DFT results

formula; space group; theory; calculated band gap [eV]
Sc2RhO5; C2/c, monoclinic; HSE06; 1.65
Al2MoO5; P2_1/c, monoclinic; r2SCAN; 0.24